Simulation summary

When single-layer MoTe$_{2}$/1T-TaS$_{2}$ is calculated with r2SCAN+rVV10 with HSE06 band edges (remark: this method failed a lab check: a barrier's change between two contacts, against spectra), the electron barrier is 1.16 eV and the hole barrier is 0.218 eV.

We ran r2SCAN+rVV10 on Al$_{2}$TiO$_{5}$(010) grown on hexagonal MoTe$_{2}$(0001) and found that its work of separation is 0.353 J/m², its shortest distance across is 3.10 Å and its interface dipole is 0.160 eV.

We ran r2SCAN+rVV10 on Fm-3m Au(111) on Cmcm BaPdS2(010), fit 3 (remark: this method failed a lab check: work of separation) and found that its work of separation is 0.794 J/m².

When Bi$_{2}$O$_{2}$S(021) contacted by Pt$_{2}$Si(101) is calculated with r2SCAN+rVV10 with HSE06 band edges (remark: this method failed a lab check: a barrier's change between two metals on one substrate), the electron barrier is -0.0261 eV and the hole barrier is 1.36 eV.

When YNiBi(110) grown on TiO$_{2}$(110) [P4$_{2}$/mnm] is calculated with r2SCAN+rVV10, the work of separation is 1.57 J/m², the shortest distance across is 2.11 Å and the interface dipole is -1.17 eV.

We ran r2SCAN+rVV10 on In(110) grown on Pd$_{3}$B(010), fit 4 and found that its work of separation is 2.82 J/m², its shortest distance across is 2.68 Å and its contact potential is -0.273 eV.

When I41/amd Sn(101) on Cmcm TiSi2(010), fit 3 is calculated with r2SCAN+rVV10, the work of separation is 1.93 J/m², the shortest distance across is 2.74 Å and the contact potential is 0.617 eV.

When NiS(11$\bar{2}$0) grown on Ru(10$\bar{1}$0) is calculated with r2SCAN+rVV10, the work of separation is 3.20 J/m², the shortest distance across is 2.23 Å and the contact potential is 0.763 eV.

We ran r2SCAN+rVV10 on Al(110) grown on trigonal Si$_{3}$N$_{4}$(10$\bar{1}$0) and found that its shortest distance across is 1.82 Å and its interface dipole is -0.155 eV.

We ran r2SCAN+rVV10 on TaS$_{2}$(0001) grown on MoSe$_{2}$(0001) and found that its shortest distance across is 3.58 Å and its interface dipole is 0.880 eV.

When Cr(110)/WC-terminated W$_{2}$C(110) (ζ-Fe2N structure) is calculated with r2SCAN+rVV10, the work of separation is 4.35 J/m², the work of adhesion (at most twice the metal's surface energy) is 4.35 J/m² and the spacing is 1.47 Å.

When PaAu$_{3}$ in Fm$\bar{3}$m, No. 225 is calculated with DFT (r2SCAN), the formation energy is -0.41 eV per atom.

When NiSi$_{2}$(110) grown on RbI(100) is calculated with r2SCAN+rVV10, the shortest distance across is 3.10 Å and the interface dipole is 1.04 eV.

We ran HSE06 + SOC on Ge/Ge0.78125Si0.21875, coherently strained to (001)-oriented Ge0.78125Si0.21875 and found that its electron barrier from the first layer into the second is -0.000307 eV, its hole barrier from the first layer into the second is 0.225 eV, its calculated first layer's gap is 0.708 eV and its calculated second layer's gap is 0.933 eV.

When Ag$_{3}$Sn(021) grown on B$_{4}$C(010) is calculated with r2SCAN+rVV10, the shortest distance across is 2.22 Å.

We ran DFT (r2SCAN) on amorphous SiO2/HfO2 with an oxide layer of 75% Al and 25% Po (remark: a learned potential made the glass) and found that its added thickness is 2.23 Å and its energy per cation from its crystalline oxide is 0.273 eV.